[DD-PBE0 on HSE06 geometries] diamond cubic silicon (Fd-3m, no. 227), Sn_Si-Si_i pair, charge +1, spin 1/2, about Cs symmetry, nucleus: Sn with 5 Si at 2.52 to 2.68 Å, part of the defect, 2.68 Å from the atom with the most spin (remark: this charge is never the stable one): spin-up minus spin-down electron count in the atom's Voronoi cell = 0.015 electrons